## Cl interstitial defect in amorphous InGaZnO4, site where it sits as a chloride ion in charge state -1, Cl bonded to Ga at 2.35 Å and Zn at 2.54 Å, EF at the CBM, relative to ½Cl2
HSE06 hybrid DFT results
remark: a learned potential made the glass; not checked against measurements; one site in one model
defect formation energy, q = -1: -0.58 eV